[r2SCAN on PBEsol geometries] RuAl (Pm-3m), randomly placed interstitial C atoms, 2.8 per 100 lattice sites: approximate relative contribution of ruthenium to the PDOS at EF = 100 %, approximate relative contribution of aluminum to the PDOS at EF = 0.0 %, approximate relative contribution of carbon to the PDOS at EF = 0.0 %